Simulation summary

We ran rev-vdW-DF2//r2SCAN+rVV10 on the reaction HCl(g) → Cl(surface) + 1/2 H2(g) on Pt(111) + 7.5 Cl/nm² (adsorbed on the bare surface) (0.80 nm² cell) (remark: r2SCAN+rVV10 missed its lab check; r2SCAN+rVV10's magnetism here may be an artefact) and found that its mean reaction energy between zero coverage and this coverage is -0.42 eV.
When Ta at the Si position (Ta$_{Si}$) in beta-Si$_3$N$_4$ (charge +1, no free-carrier scattering, 1e20 defects/cm³, averaged over directions) is calculated with r2SCAN + T-matrix and Boltzmann transport (remark: this method missed its lab check on dopants that give free carriers; the defect's scattering is probably a little low; this method makes the pure crystal's conductivity far too high), the phonon heat conductivity at a temperature of 200 K is 74.1 W m⁻¹ K⁻¹, the phonon heat conductivity at a temperature of 400 K is 50.2 W m⁻¹ K⁻¹ and the phonon heat conductivity at a temperature of 600 K is 38.2 W m⁻¹ K⁻¹.
When the gas-phase reaction Al(N(CH3)2)2(Me-amd) → Al(CH3NC(CH2)NCH3)(N(CH3)2) + HN(CH3)2 (Me-amd: N,N'-dimethylacetamidinate) is calculated with CCSD(T)//PBE0-D3(BJ) (remark: not checked against measurements), the ΔH_298K of reaction is 222.5 kJ mol⁻¹.
When CH3C adsorbed on Si-terminated ZrSi2(021) (axes c < a < b) is calculated with rev-vdW-DF2, the net Bader charge of the adsorbate is -1.69 e, the change in work function due to adsorption of one adsorbate per 0.92 nm² is -0.39 eV and the highest harmonic wavenumber of the adsorbate is 2990 cm-1.
When the reaction BuPO3H2 → C4H10O3P* + H* (by C-H scission; BuPO3H2 = butylphosphonic acid) on bare (111) face of copper (1.48 nm² cell, gas at 10 Pa) is calculated with transition-state theory on optB88-vdW//r2SCAN+rVV10 (remark: r2SCAN+rVV10 missed its lab check on sticking probabilities; assumes that the H is carried off; with estimated vibrations), the base-10 logarithm of the per-site net rate in s⁻¹ at 150 °C, assuming no competing reactions is -6.4, the base-10 logarithm of the per-site net rate in s⁻¹ at 250 °C, assuming no competing reactions is -5.4, the base-10 logarithm of the per-site net rate in s⁻¹ at 350 °C, assuming no competing reactions is -4.7 and the base-10 logarithm of the per-site net rate in s⁻¹ at 450 °C, assuming no competing reactions is -4.2.
When an H atom (neighbours Zn at 1.64 Å (which has 3 O), Zn at 1.78 Å (4 O); nearest O at 2.73 and 2.73 Å) at an O vacancy holding one H (charge 0; as H on metal; the missing O was bonded to 1 Ga and 2 Zn; nearest metals Ga at 1.8 Å, Zn at 1.9 Å, Zn at 2.1 Å, Zn at 3.2 Å and Zn at 3.2 Å) in a-In–Ga–Zn–O with cation ratio In:Ga:Zn = 1:1:4 is calculated with LAK on r2SCAN geometries (remark: a learned potential made the glass; this form is never the stable one in HSE06), the s-orbital spin population in the atom's PAW sphere is 0.020 electrons.
We ran r2SCAN on interstitial H in a stack of amorphous HfO$_2$ between TaN(001) electrodes with 4.8 extra O per nm² (9.6 Å from the electrode's outer plane at interface 1, in the amorphous HfO2, 8.0×10¹³ per cm²) (remark: one site in one model; includes a wider rearrangement of the stack; only one void was searched; not checked against measurements) and found that its formation energy at the metal gate Fermi level, chemical potential from H$_2$ molecules is -0.23 eV.
We ran r2SCAN on an In atom (bonded to 5 O; 3.78 Å from the defect) at an O vacancy holding two H (charge +2; as one H on metal and a hydroxyl; the missing O was bonded to 1 In, 1 Ga and 2 Zn; nearest metals Ga at 1.8 Å, Zn at 2.1 Å, In at 2.3 Å, Zn at 2.5 Å and Zn at 3.3 Å) in amorphous InGaZnO$_4$ quenched at 270 K/ps (remark: not checked against measurements; a learned potential made the glass; without the cell's charged background, about 0.2 eV higher per unit of positive charge; with the core hole its sign may differ) and found that its In 1s binding energy shift in the initial-state approximation, relative to the In mean in the pristine film is 0.23 eV and its change in the atom's initial-state In 1s binding energy on introducing the defect is -0.02 eV.
When Ge (Fd-3m) with B on 0.781% of the Ge sites (3.4×10²⁰ cm⁻³) (periodic array of neutral dopants, at the undoped r2SCAN lattice, no spin-orbit coupling, conduction band edge taken at L) is calculated with r2SCAN (remark: not checked against measurements), the Fermi level depth below the valence band maximum (undoped host, rigid-band approximation, same hole concentration) is 0.214 eV and the D(E$_F$) for rigid bands of the pure host at matched hole density is 2.6e+21 per eV per cm³.
When an O vacancy (charge 0; 5.1 Å into the amorphous Al2O3 from the interface; nearest its centre are Al at 1.4 Å, Al at 1.7 Å and Al at 1.7 Å) in a stack of non-crystalline Al$_2$O$_3$ layer over a non-crystalline InGaZn$_4$O$_7$ underlayer is calculated with PBEsol on HSE06 geometries (remark: atoms' shifts narrowly missed their lab check; one small model of the interface), the initial-state contribution to the defect-induced Al 2p binding-energy shift of an atom 1.4 Å from the defect's center is 0.23 eV, the initial-state Al 2p core-level shift (CLS) in binding energy due to the defect for a single atom at 1.7 Å from its centre (lower in value of 2 inequivalent sites there) is 0.09 eV, the defect-induced Al 2p BE shift without final-state effects (one atom 1.7 Å from the defect center, higher signed value of the 2 site types there) is 0.39 eV, the initial-state contribution to the defect-induced O 1s binding-energy shift of an atom 2.2 Å from the defect's center is 0.55 eV, the initial-state contribution to the defect-induced O 1s binding-energy shift of an atom 2.4 Å from the defect's center is 0.53 eV and the initial-state contribution to the defect-induced O 1s binding-energy shift of an atom 2.5 Å from the defect's center is 0.08 eV.
We ran PBE0-D3(BJ)//ωB97X-D3(BJ) on gas-phase InCl$_2$(NH$_2$) fragmentation yielding InCl$_2$ and NH$_2$ (remark: not checked against measurements) and found that its bond dissociation energy at 0 K is 2.78 eV.
We ran rev-vdW-DF2 on MoOBr3 adsorbed on Mo/Si-terminated tetragonal MoSi2(110) (remark: this method missed its lab check) and found that its energy of adsorption (negative = exothermic) is -4.98 eV and its formation energy referenced to solid Mo and gas-phase HBr, H$_2$O and H$_2$ is -5.66 eV.
We ran ωB97M-V without VV10//ωB97X-D3(BJ) on gaseous AsEt3 (name: triethylarsine) and found that its μ$_{tot}$ is 1.02 D.
We ran B3LYP-D4/C-PCM with no outer waters on [Ni(OH)$_2$(H$_2$O)$_4$] in water (octahedral, triplet) and found that its minimum Ni–OH bond distance is 1.985 angstrom, its Ni–OH bond length (max) is 2.024 angstrom, its min. Ni–water bond length is 2.140 angstrom and its maximum Ni–O(water) bond length is 2.231 angstrom.
We ran r2SCAN+rVV10 on the reaction Zr* + 4 F* + 3 SiI4(g) → Zr vacancy + ZrFI3(g) + 3 SiFI3(g) at a top Zr atom (originally bonded to 6 F) on β-ZrF4(100) (1.54 nm² cell) (remark: this method missed its lab check on which materials etch) and found that its net reaction energy per atom removed is 2.62 eV.
When Sr and Ge co-doped wurtzite AlN (8.33% and 8.33% of cation sites, respectively) (stress-free, one quasi-random Al40Sr4Ge4N48 cell) is calculated with LDA (remark: the same calculation in r2SCAN+rVV10 missed its lab check), the electromechanical coupling factor kt² is 6.1 %.
When rutile TiO2 with 1 Zr for Ti in 8 formula units ((001) film at -2% biaxial strain, space group C2/m, the ideal rutile cell's axes a ≤ b) is calculated with PBEsol on r2SCAN+rVV10 geometries (remark: not checked against measurements), the mean Z*$_{aa}$(Ti) is 6.27 e, the site-averaged b-axis Born effective charge of titanium is 6.27 e, the mean Ti Born charge Z* parallel to the c axis is 7.35 e, the mean Z*$_{aa}$(Zr) is 6.17 e, the site-averaged b-axis Born effective charge of zirconium is 6.17 e and the mean Zr Born charge Z* parallel to the c axis is 7.07 e.
We ran TASK on r2SCAN geometries on Si$_3$Ge (P-4m2) with a substitutional Bi concentration of 2.5×10²⁰/cm³ (0.694% of Si lattice sites) (ordered alloy, periodic array of neutral dopants, site beside 2 Si and 2 Ge, at the undoped r2SCAN lattice, site symmetry mm2, no spin-orbit coupling) (remark: not checked against measurements; another form is close in energy, and other methods may prefer it) and found that its rigid-band E$_F$ − E$_{CBM}$ of the pure host at equal electron concentration is 0.297 eV and its DOS(E$_F$) of the pristine host under equivalent rigid-band electron doping is 2.2e+21 per eV per cm³.
When Si at the Mo position (Si$_{Mo}$) in 2H-MoS$_2$ is calculated with r2SCAN+rVV10 (remark: this charge state isn't settled), the shortest Si–S bond length, q = 0 is 2.22 angstrom and the displacement of Si from the lattice site in charge state 0 is 0.52 angstrom.
We ran one-shot HSE06 on r2SCAN+rVV10 orbitals and geometries on a free-standing (110) film of 8 cation layers cut from polar orthorhombic (Pca21) ZrO2 (polar axis c, 2×1 cell, bare) (remark: this method missed its lab check; the k-mesh can miss a band edge) and found that its ionization energy (IE) from the bulk VBM to the mean vacuum level of the two faces is 6.85 eV.
We ran PBE0-D3(BJ)//ωB97X-D3(BJ) on the gas-phase reaction MoOF4 + cyclo[OSiH2OSiH2] → MoO(OSiH2OSiH2F)F3 (second reactant: a molecular model of a siloxane ring of two Si; surface modeled: silica) (remark: not checked against measurements; the new group bends back onto the metal, which a surface may not allow) and found that its 298 K reaction enthalpy is -178.2 kJ mol⁻¹.
We ran rev-vdW-DF2 on CCHCC adsorbed on Ru(10-11) and found that its net Bader charge of the adsorbate is -1.15 e, its change in work function due to adsorption of one adsorbate per 0.93 nm² is -0.19 eV and its highest harmonic wavenumber of the adsorbate is 3058 cm-1.
We ran DD-r2SCAN on Zn on Al's site in wurtzite AlN in P63mc (net spin 2 μB at charge +1 and 1 μB at charge 0) (remark: such values missed their lab check) and found that its emission linewidth at 0 K for electron capture by the +1 charge state is 0.49 eV.
When Se adatom on a freestanding 2H-MoSe$_2$ monolayer is calculated with rev-vdW-DF2 (remark: such values missed their lab check), the charge-state transition level (0/-) referenced to the VBM is 1.74 eV, the charge-state transition level (0/-) under the CBM is -0.25 eV and the Fermi-level position of the 0/-1 charge-state transition, with the vacuum level as zero is -3.79 eV.